[r2SCAN+rVV10] HgAg2O2 (space group No. 14): density = 9.01 g/cm3, decomposition energy ΔE_d (compound minus competing phases) = 79 meV/atom, cohesive energy = 2.77 eV/atom
[r2SCAN] Zr2Hf3C2 (space group No. 11): density = 10.14 g/cm3, decomposition energy ΔE_d (compound minus competing phases) = 26 meV/atom, cohesive energy = 7.20 eV/atom, DOS at the Fermi level = 0.41 per eV per atom
[r2SCAN+rVV10] GaSO3Cl2F (space group P-1): density = 2.66 g/cm3, decomposition energy ΔE_d (compound minus competing phases) = 38 meV/atom, cohesive energy = 3.78 eV/atom
[r2SCAN+rVV10] Cd4SeS3 (space group No. 215): density = 5.02 g/cm3, decomposition energy ΔE_d (compound minus competing phases) = 6 meV/atom, cohesive energy = 2.92 eV/atom
[r2SCAN] Sn2Ru (space group No. 64): density = 9.01 g/cm3, decomposition energy ΔE_d (compound minus competing phases) = 115 meV/atom, cohesive energy = 4.32 eV/atom, DOS at the Fermi level = 0.13 per eV per atom
[r2SCAN] Pd5Ni3 (space group No. 123): density = 10.92 g/cm3, decomposition energy ΔE_d (compound minus competing phases) = 18 meV/atom, cohesive energy = 4.29 eV/atom, DOS at the Fermi level = 0.99 per eV per atom
[r2SCAN+U] VTlTeO6 (space group No. 9): density = 6.33 g/cm3, decomposition energy ΔE_d (compound minus competing phases) = -9 meV/atom
[r2SCAN+rVV10] Y3Pd7Au2 (space group P4/mmm): density = 11.25 g/cm3, decomposition energy ΔE_d (compound minus competing phases) = -1 meV/atom, cohesive energy = 5.21 eV/atom, DOS at the Fermi level = 0.12 per eV per atom
[PBEsol] DyCuZnAl2 (space group I4mm): density = 6.65 g/cm3, DOS at the Fermi level = 0.38 per eV per atom
[r2SCAN] Lu5CN4 (space group No. 87): density = 11.60 g/cm3, decomposition energy ΔE_d (compound minus competing phases) = 76 meV/atom, cohesive energy = 6.52 eV/atom, DOS at the Fermi level = 0.28 per eV per atom
[r2SCAN+U] CrLu2SbO7 (space group No. 15): density = 8.20 g/cm3, decomposition energy ΔE_d (compound minus competing phases) = -16 meV/atom
[r2SCAN+rVV10] ZnHg2Tl2S4 (space group No. 60): density = 7.40 g/cm3, decomposition energy ΔE_d (compound minus competing phases) = 47 meV/atom, cohesive energy = 2.66 eV/atom
[r2SCAN] PdPbBi (space group I4mm): density = 11.40 g/cm3, decomposition energy ΔE_d (compound minus competing phases) = 25 meV/atom, cohesive energy = 3.26 eV/atom, DOS at the Fermi level = 0.37 per eV per atom
[vdW-DF-cx] In2Y3Te6 (space group No. 166): density = 5.84 g/cm3, decomposition energy ΔE_d (compound minus competing phases) = 63 meV/atom, DOS at the Fermi level = 0.28 per eV per atom
[r2SCAN] Bi3Ni2Zr2K (space group No. 156): density = 7.88 g/cm3, cohesive energy = 4.07 eV/atom
[r2SCAN+rVV10] SrHf3S6 (space group C2/m): density = 5.71 g/cm3, decomposition energy ΔE_d (compound minus competing phases) = 6 meV/atom, cohesive energy = 6.00 eV/atom, DOS at the Fermi level = 0.33 per eV per atom